Calculated properties

r2SCAN run on Sc2MgHf (Pmmn), (010) surface, slab: large finished: r²SCAN ΔE_ads(O) = -4.027 eV
r2SCAN run on Co₁₃Fe₂(510) surface (C2/m, no. 12), slab: large finished: r²SCAN ΔE_ads(O) = -0.64 eV
r2SCAN run on Cu₂SiTe₂Se(010) surface (Imm2, no. 44), slab: large finished: r²SCAN ΔE_ads(O) = 0.19 eV
r2SCAN run on BiPdS (P213), (100) surface finished: r²SCAN ΔE_ads(O) = 1.79 eV, DFT-r2SCAN CO adsorption energy = -0.63 eV, r2SCAN adsorption energy of O relative to that of CO = 2.423 eV
r2SCAN run on Pt2Au3 (R-3m), (0001) surface finished: r²SCAN ΔE_ads(O) = 2.69 eV, DFT-r2SCAN CO adsorption energy = -0.48 eV, r2SCAN adsorption energy of O relative to that of CO = 3.167 eV
r2SCAN run on Ta2GaC MAX phase (P63/mmc) (remark: −2.72 eV on another face) finished: r²SCAN ΔE_ads(O) = -1.68 eV
r2SCAN run on Co3Ni8 (C2/m), (31-2) surface finished: r²SCAN ΔE_ads(O) = -0.206 eV
r2SCAN run on FeCu (P4/mmm), (101) surface finished: r²SCAN ΔE_ads(O) = -0.559 eV